Simulation summary

the gas-phase reaction Al(tBu)Cl2 → AlHCl2 + Me2C=CH2 | transition-state theory on CCSD(T)//PBE0-D3(BJ) (remark: not checked against measurements) | log10(k∞/s⁻¹) at 200 °C: -5.2 | log10(k∞/s⁻¹) at 300 °C: -2.2 | log10(k∞/s⁻¹) at 400 °C: 0.0
gas-phase reaction Pb(OtBu)2 → Pb(OH)(OtBu) + Me2C=CH2 | transition-state theory on ωB97M-V//PBE0-D3(BJ) (remark: not checked against measurements) | log10(k∞/s⁻¹) at 200 °C: -13.5 | log10(k∞/s⁻¹) at 300 °C: -8.7 | log10(k∞/s⁻¹) at 400 °C: -5.3
gas-phase reaction Se(nPr)2 → SeH(nPr) + propene | transition-state theory on ωB97M(2)//PBE0-D3(BJ) (remark: not checked against measurements) | log10(k∞/s⁻¹) at 200 °C: -18.3 | log10(k∞/s⁻¹) at 300 °C: -12.6 | log10(k∞/s⁻¹) at 400 °C: -8.6
the gas-phase reaction IrHBr2 → IrBr + HBr | transition-state theory on ωB97M-V//PBE0-D3(BJ) (remark: not checked against measurements; the saddle lies below the separated products; spin-orbit coupling is treated only roughly) | log10(k∞/s⁻¹) at 200 °C: -9.3 | log10(k∞/s⁻¹) at 300 °C: -4.8 | log10(k∞/s⁻¹) at 400 °C: -1.7
gas-phase reaction SiCl3(NHMe) → SiHCl3 + HN=CH2 | transition-state theory on ωB97M(2)//PBE0-D3(BJ) (remark: not checked against measurements) | log10(k∞/s⁻¹) at 200 °C: -25.3 | log10(k∞/s⁻¹) at 300 °C: -18.7 | log10(k∞/s⁻¹) at 400 °C: -14.0
the gas-phase reaction Sn(nPr)4 → SnH(nPr)3 + propene | transition-state theory on CCSD(T)//PBE0-D3(BJ) (remark: not checked against measurements) | log10(k∞/s⁻¹) at 200 °C: -20.2 | log10(k∞/s⁻¹) at 300 °C: -14.2 | log10(k∞/s⁻¹) at 400 °C: -10.0
gas-phase reaction SnMe3(nBu) → SnHMe3 + C4H8, C4H8: 1-butene | transition-state theory on CCSD(T)//PBE0-D3(BJ) (remark: not checked against measurements) | log10(k∞/s⁻¹) at 200 °C: -22.1 | log10(k∞/s⁻¹) at 300 °C: -15.9 | log10(k∞/s⁻¹) at 400 °C: -11.5
gas-phase reaction Sb(NHMe)3 → SbH(NHMe)2 + HN=CH2 | transition-state theory on CCSD(T)//PBE0-D3(BJ) (remark: not checked against measurements) | log10(k∞/s⁻¹) at 200 °C: -9.7 | log10(k∞/s⁻¹) at 300 °C: -5.7 | log10(k∞/s⁻¹) at 400 °C: -2.9
gas-phase reaction SbH2(OEt) → SbH + EtOH | transition-state theory on PBE0-D3(BJ) (remark: not checked against measurements; the products need a change of spin) | log10(k∞/s⁻¹) at 200 °C: -7.5 | log10(k∞/s⁻¹) at 300 °C: -3.8 | log10(k∞/s⁻¹) at 400 °C: -1.2
the gas-phase reaction Y(NHMe)3 → YH(NHMe)2 + HN=CH2 | transition-state theory on ωB97M(2)//PBE0-D3(BJ) (remark: not checked against measurements; the saddle lies below the separated products) | log10(k∞/s⁻¹) at 200 °C: -4.3 | log10(k∞/s⁻¹) at 300 °C: -0.4 | log10(k∞/s⁻¹) at 400 °C: 2.3
gas-phase reaction SnCl3(NEtMe) → SnHCl3 + MeN=CHMe | transition-state theory on ωB97M(2)//PBE0-D3(BJ) (remark: not checked against measurements) | log10(k∞/s⁻¹) at 200 °C: -11.9 | log10(k∞/s⁻¹) at 300 °C: -7.5 | log10(k∞/s⁻¹) at 400 °C: -4.4
gas-phase reaction Ge(OEt)2 → GeH(OEt) + MeCHO | transition-state theory on r²SCAN-D4//ωB97M-V (remark: not checked against measurements; the saddle lies below the separated products) | log10(k∞/s⁻¹) at 200 °C: -1.5 | log10(k∞/s⁻¹) at 300 °C: 1.1 | log10(k∞/s⁻¹) at 400 °C: 3.0
gas-phase reaction GeCl3(OiPr) → GeHCl3 + Me2CO | transition-state theory on CCSD(T)//PBE0-D3(BJ) (remark: not checked against measurements) | log10(k∞/s⁻¹) at 200 °C: -16.0 | log10(k∞/s⁻¹) at 300 °C: -10.9 | log10(k∞/s⁻¹) at 400 °C: -7.3
gas-phase reaction BH2(OEt) → BH3 + MeCHO | transition-state theory on ωB97M-V//PBE0-D3(BJ) (remark: not checked against measurements; the saddle lies below the separated products) | log10(k∞/s⁻¹) at 200 °C: -9.1 | log10(k∞/s⁻¹) at 300 °C: -5.2 | log10(k∞/s⁻¹) at 400 °C: -2.4
gas-phase reaction AsH2(NHtBu) → AsH + tBuNH2 | transition-state theory on CCSD(T)//PBE0-D3(BJ) (remark: not checked against measurements; the products need a change of spin) | log10(k∞/s⁻¹) at 200 °C: -7.0 | log10(k∞/s⁻¹) at 300 °C: -3.4 | log10(k∞/s⁻¹) at 400 °C: -0.9
gas-phase reaction SnMe(NMe2)3 → SnHMe(NMe2)2 + MeN=CH2 | transition-state theory on ωB97M(2)//PBE0-D3(BJ) (remark: not checked against measurements) | log10(k∞/s⁻¹) at 200 °C: -13.9 | log10(k∞/s⁻¹) at 300 °C: -9.1 | log10(k∞/s⁻¹) at 400 °C: -5.8
gas-phase reaction PH2(NCO) → PH + HNCO | transition-state theory on ωB97M-V//PBE0-D3(BJ) (remark: not checked against measurements; the products need a change of spin) | log10(k∞/s⁻¹) at 200 °C: -16.2 | log10(k∞/s⁻¹) at 300 °C: -10.9 | log10(k∞/s⁻¹) at 400 °C: -7.2
the gas-phase reaction SnMe3(NHEt) → SnHMe3 + HN=CHMe | transition-state theory on PBE0-D3(BJ) (remark: not checked against measurements) | log10(k∞/s⁻¹) at 200 °C: -13.4 | log10(k∞/s⁻¹) at 300 °C: -8.7 | log10(k∞/s⁻¹) at 400 °C: -5.5
gas-phase reaction InCl2(NHiPr) → InHCl2 + HN=CMe2 | transition-state theory on CCSD(T)//PBE0-D3(BJ) (remark: not checked against measurements) | log10(k∞/s⁻¹) at 200 °C: -2.6 | log10(k∞/s⁻¹) at 300 °C: 0.1 | log10(k∞/s⁻¹) at 400 °C: 2.1
gas-phase reaction Zn(iBu)Cl → ZnHCl + Me2C=CH2 | transition-state theory on CCSD(T)//PBE0-D3(BJ) (remark: not checked against measurements) | log10(k∞/s⁻¹) at 200 °C: -8.9 | log10(k∞/s⁻¹) at 300 °C: -5.0 | log10(k∞/s⁻¹) at 400 °C: -2.3
gas-phase reaction GeH3(OMe) → GeH2 + MeOH | transition-state theory on ωB97M-V//PBE0-D3(BJ) (remark: not checked against measurements) | log10(k∞/s⁻¹) at 200 °C: -12.6 | log10(k∞/s⁻¹) at 300 °C: -8.0 | log10(k∞/s⁻¹) at 400 °C: -4.8
the gas-phase reaction AlMe2(OiPr) → AlHMe2 + Me2CO | transition-state theory on ωB97M-V//PBE0-D3(BJ) (remark: not checked against measurements; the saddle lies below the separated products) | log10(k∞/s⁻¹) at 200 °C: -2.1 | log10(k∞/s⁻¹) at 300 °C: 0.6 | log10(k∞/s⁻¹) at 400 °C: 2.5
gas-phase reaction PH2Ph → PH + C6H6 | transition-state theory on r²SCAN-D4//PBE0-D3(BJ) (remark: not checked against measurements; a structure keeps a stray imaginary mode; the products need a change of spin) | log10(k∞/s⁻¹) at 200 °C: -11.5 | log10(k∞/s⁻¹) at 300 °C: -7.2 | log10(k∞/s⁻¹) at 400 °C: -4.1
the gas-phase reaction GeH3(NMe2) → GeH4 + MeN=CH2 | transition-state theory on ωB97M-V//PBE0-D3(BJ) (remark: not checked against measurements) | log10(k∞/s⁻¹) at 200 °C: -22.8 | log10(k∞/s⁻¹) at 300 °C: -16.5 | log10(k∞/s⁻¹) at 400 °C: -12.1